compound	case	functional	remark	result
a free-standing (100) film of 8 cation layers cut from tetragonal (P42/nmc) HfO2	indexed on a 3.6 × 3.6 × 5.2 Å cell, with 3 H2O taken up on each face per 37 Å² cell	one-shot HSE06 on r2SCAN+rVV10 orbitals and geometries	the same calculation in r2SCAN+rVV10 missed its lab check; it may have no barrier to the lower form; rough, as the bare film leaves this phase; only metastable	energy change from the bare film (per H2O taken up, negative if favorable) -1.043 eV
slab model of the orthorhombic Pca21 ZrO2 (001) surface (free-standing, 2 cation layers)	polar axis ∥ c, 1×2 cell (53 Å²), 1 O²⁻ per cell adsorbed on the (+) face and as many removed from the (−) face, signs from as-cut P	r2SCAN on r2SCAN+rVV10 geometries	not checked against measurements; the film left that phase as it relaxed, and what it became depends on the search; rough, as the bare film leaves this phase	energy change from the bare film (per pair of charges put on the faces, negative if favorable) 0.347 eV
a free-standing (111) film of 8 cation layers cut from polar orthorhombic (Pca21) Hf0.5Zr0.5O2	polar axis c, Hf and Zr in alternate planes, with 4 H2O taken up on each face per 45 Å² cell	LDA on r2SCAN+rVV10 geometries	the same calculation in r2SCAN+rVV10 missed its lab check; includes the effect of the field from its faces' net charge	energy change from the bare film (per H2O taken up, negative if favorable) -1.552 eV